DFT results

With rigid-ion Morse (force field), we obtain for Ba2SrCaTi4O12 (I4/mmm) an atomic volume of 12 Å3/atom.

Calculations on FeMo (Cmme, orthorhombic) with PET-OMat-S (machine-learned potential) yield an atomic volume of 14 Å3/atom.